Computed values

| Compound | Space group | Theory | Result |
|---|---|---|---|
| monoclinic LaPbS₂Cl | P2₁/m | DFT (PBEsol) | mean atomic volume 33.1 A^3/atom |
| rhombohedral SnBiSe₃ | R3̄ | HSE12 | theoretical Eg^dir 0.694 eV |